First-principles data

## rutile stannic oxide (P4_2/mnm), Hg at the Sn position, charge -1, spin 1/2, about C2h symmetry, nucleus: Sn with 6 O at 2.03 to 2.08 Å, 3.74 Å from the atom with the most spin, mean of 4 alike
DD-PBE0 on HSE06 geometries results
remark: rough, as it's sensitive to the k-mesh; the isotropic part lacks core polarization
Fermi contact term of the ¹¹⁹Sn hyperfine interaction: 38.0 MHz
axial component b of the tin-119 hyperfine tensor (A∥ = A_iso + 2b): -4.43 MHz